[DFT (r2SCAN)] PtScPr (I4/mmm, no. 139), no spin: density = 8.64 g/cm³, states at Fermi level = 1.21 per eV per atom
[DFT (r2SCAN)] thulium nickel borocarbide (TmNi₂B₂C) (I4/mmm, no. 139) (remark: 4f moments left out): net moment = 0.00 μB/atom
[HSE06+D3] Hg3SiO2F6 (P-3m1): calculated least direct gap = 3.80 eV, density = 6.87 g/cm³, energy above competing phases = -82 meV/atom
[r2SCAN+rVV10] potassium trichloride (KCl₃) (Pa-3, no. 205): calculated band gap = 2.96 eV